Calculated properties

DFT (r2SCAN) predicts that Sc2Al3 (Fdd2) has an ε2 at 0.5 eV excluding the intraband (Drude) term of 70, an ε2 at 0.75 eV excluding the intraband (Drude) term of 45, an ε2 at 1 eV excluding the intraband (Drude) term of 40, an ε2 at 1.25 eV excluding the intraband (Drude) term of 32, an ε2 at 1.5 eV excluding the intraband (Drude) term of 27 and an ε2 at 2 eV excluding the intraband (Drude) term of 15. r2SCAN+U predicts that Rb3Cd2NiF9 (P-3m1) has a V/N of 16 Å³ per atom.